Simulation summary

| Crystal | System | Functional | Remark | Nearest-neighbour distance of the O atom (O–Ti) [Å] | Bader partial charge of O [e] |
|---|---|---|---|---|---|
| interstitial oxygen in an m-HfO₂(010) stack contacted on both sides by TiN(001) electrodes, with an O excess of 3.7 nm⁻² | 2.3 Å deep in the electrode from interface 1, areal density 9.4×10¹³ cm⁻² | DFT-r2SCAN | one site in one model; the defect moves or rebonds away from this site | 2.05 | -1.39 |